r²SCAN run on RuZnLaBaO6 [No. 82] finished: barium electric field gradient (V_zz) = -6.70 ×10²¹ V/m², quadrupole asymmetry parameter for barium = 0.04, magnitude of the Ba quadrupole coupling constant = 38.2 MHz, Ba NQR frequency ν_NQR (highest line) = 19.1 MHz, lanthanum electric field gradient (V_zz) = -13.6 ×10²¹ V/m², quadrupole asymmetry parameter for lanthanum = 0.01
HSE06 run on Cd2BaS3 [No. 36] finished: calculated electronic band gap = 2.69 eV